First-principles data

the reaction MoO2Br2* + SiH3* → MoO2Br* + SiH3Br* on Mo(111) | harmonic transition-state theory on optB88-vdW//rev-vdW-DF2 (remark: the same calculation in rev-vdW-DF2 missed its lab check on barriers; only an estimate, as no saddle converged) | 200 °C forward rate constant per site at unit coverages, log10(k/s⁻¹): -7.2 | 300 °C forward rate constant per site at unit coverages, log10(k/s⁻¹): -3.4 | 400 °C forward rate constant per site at unit coverages, log10(k/s⁻¹): -0.7 | log10 of the reverse rate constant in s⁻¹ at 300 °C, per site at unit coverages: 7.7
reaction Ru(cod)(CO)3* → Ru(cod)(CO)2* + CO* on Ru(0001), cod: 1,5-cyclooctadiene | harmonic transition-state theory on rev-vdW-DF2 (remark: this method missed its lab check on barriers; a ligand is bound by another atom than usual; the saddle is mainly another motion than the bond's breaking) | 200 °C forward rate constant, log10(k/s⁻¹): 12.4 | 300 °C forward rate constant, log10(k/s⁻¹): 12.5 | 400 °C forward rate constant, log10(k/s⁻¹): 12.7